Simulation summary

HSE06@PBE gives ordered Hf0.75Zr0.25O2 (space group I-42m) (ε_biax = +2% in the (001) plane, all other strains zero) a calculated Eg^dir of 6.216 eV.

DFT (PBEsol) gives Mg2LaZnP3 (space group P6_3/mmc) a calculated Eg^dir of 1.318 eV.